Simulation summary

Task: estimate the r2SCAN+SOC result for electrons in orthorhombic MgCd2S3 (Imm2).
Answer: Seebeck coefficient S at T = 300 K and doping concentration 1e+18 cm⁻³ -297 μV/K, Seebeck coefficient S at T = 300 K and doping concentration 1e+19 cm⁻³ -124 μV/K and Seebeck coefficient S at T = 300 K and doping concentration 1e+20 cm⁻³ -33 μV/K

Q: What does r2SCAN+SOC give for electrons in orthorhombic Rb2LiVO4 (Cmc21) (remark: The electrons are so heavy that they may hop rather than move in bands, which the calculation assumes)?
A: The Seebeck coefficient S at T = 300 K and doping concentration 1e+18 cm⁻³ is -756 μV/K, the Seebeck coefficient S at T = 300 K and doping concentration 1e+19 cm⁻³ is -557 μV/K, the Seebeck coefficient S at T = 300 K and doping concentration 1e+20 cm⁻³ is -360 μV/K and the Seebeck coefficient S at T = 300 K and doping concentration 1e+21 cm⁻³ is -169 μV/K.

Task: estimate the HSE06+SOC result for holes in rhombohedral KZn4Sb3O12 (R3) (remark: The holes are so heavy that they may hop rather than move in bands, which the calculation assumes).
Answer: Seebeck coefficient S at T = 300 K and doping concentration 1e+18 cm⁻³ 797 μV/K, Seebeck coefficient S at T = 300 K and doping concentration 1e+19 cm⁻³ 599 μV/K, Seebeck coefficient S at T = 300 K and doping concentration 1e+20 cm⁻³ 400 μV/K and Seebeck coefficient S at T = 300 K and doping concentration 1e+21 cm⁻³ 205 μV/K

Q: What does r2SCAN+SOC give for holes in orthorhombic Na3AgO2 (Ibam)?
A: The Seebeck coefficient S at T = 300 K and doping concentration 1e+18 cm⁻³ is 520 μV/K, the Seebeck coefficient S at T = 300 K and doping concentration 1e+19 cm⁻³ is 324 μV/K, the Seebeck coefficient S at T = 300 K and doping concentration 1e+20 cm⁻³ is 151 μV/K and the Seebeck coefficient S at T = 300 K and doping concentration 1e+21 cm⁻³ is 58 μV/K.

Task: estimate the HSE06+SOC result for electrons in hexagonal SrZnOSe (P63mc).
Answer: Seebeck coefficient S at T = 300 K and doping concentration 1e+18 cm⁻³ -304 μV/K, Seebeck coefficient S at T = 300 K and doping concentration 1e+19 cm⁻³ -129 μV/K and Seebeck coefficient S at T = 300 K and doping concentration 1e+20 cm⁻³ -35 μV/K

Q: What does HSE06+SOC give for holes in ZnAl2O4 spinel?
A: The Seebeck coefficient S at T = 300 K and doping concentration 1e+18 cm⁻³ is 730 μV/K, the Seebeck coefficient S at T = 300 K and doping concentration 1e+19 cm⁻³ is 531 μV/K, the Seebeck coefficient S at T = 300 K and doping concentration 1e+20 cm⁻³ is 334 μV/K and the Seebeck coefficient S at T = 300 K and doping concentration 1e+21 cm⁻³ is 146 μV/K.

Q: What does HSE06+SOC give for holes in IrSbS (Pca21)?
A: The Seebeck coefficient S at T = 300 K and doping concentration 1e+18 cm⁻³ is 617 μV/K, the Seebeck coefficient S at T = 300 K and doping concentration 1e+19 cm⁻³ is 420 μV/K, the Seebeck coefficient S at T = 300 K and doping concentration 1e+20 cm⁻³ is 235 μV/K and the Seebeck coefficient S at T = 300 K and doping concentration 1e+21 cm⁻³ is 86 μV/K.

Task: estimate the HSE06 result for holes in HoIrSi3 (I4mm).
Answer: Seebeck coefficient S at T = 300 K and doping concentration 1e+18 cm⁻³ 2 μV/K, Seebeck coefficient S at T = 300 K and doping concentration 1e+19 cm⁻³ 2 μV/K, Seebeck coefficient S at T = 300 K and doping concentration 1e+20 cm⁻³ 2 μV/K and Seebeck coefficient S at T = 300 K and doping concentration 1e+21 cm⁻³ 1 μV/K

Task: estimate the r2SCAN+SOC result for holes in Y6UO12 (R-3) (remark: The holes are so heavy that they may hop rather than move in bands, which the calculation assumes).
Answer: Seebeck coefficient S at T = 300 K and doping concentration 1e+18 cm⁻³ 764 μV/K, Seebeck coefficient S at T = 300 K and doping concentration 1e+19 cm⁻³ 566 μV/K, Seebeck coefficient S at T = 300 K and doping concentration 1e+20 cm⁻³ 368 μV/K and Seebeck coefficient S at T = 300 K and doping concentration 1e+21 cm⁻³ 175 μV/K

Task: estimate the HSE06+SOC result for holes in HP-Bi2O3 (P31c).
Answer: Seebeck coefficient S at T = 300 K and doping concentration 1e+18 cm⁻³ 634 μV/K, Seebeck coefficient S at T = 300 K and doping concentration 1e+19 cm⁻³ 436 μV/K, Seebeck coefficient S at T = 300 K and doping concentration 1e+20 cm⁻³ 247 μV/K and Seebeck coefficient S at T = 300 K and doping concentration 1e+21 cm⁻³ 84 μV/K

Q: What does HSE06+SOC give for holes in monoclinic Rb3CuO2 (P21/c) (remark: The holes are so heavy that they may hop rather than move in bands, which the calculation assumes)?
A: The Seebeck coefficient S at T = 300 K and doping concentration 1e+18 cm⁻³ is 766 μV/K, the Seebeck coefficient S at T = 300 K and doping concentration 1e+19 cm⁻³ is 567 μV/K, the Seebeck coefficient S at T = 300 K and doping concentration 1e+20 cm⁻³ is 369 μV/K and the Seebeck coefficient S at T = 300 K and doping concentration 1e+21 cm⁻³ is 170 μV/K.

Q: What does HSE06+SOC give for holes in monoclinic SeS (C2)?
A: The Seebeck coefficient S at T = 300 K and doping concentration 1e+18 cm⁻³ is 592 μV/K, the Seebeck coefficient S at T = 300 K and doping concentration 1e+19 cm⁻³ is 395 μV/K, the Seebeck coefficient S at T = 300 K and doping concentration 1e+20 cm⁻³ is 207 μV/K and the Seebeck coefficient S at T = 300 K and doping concentration 1e+21 cm⁻³ is 70 μV/K.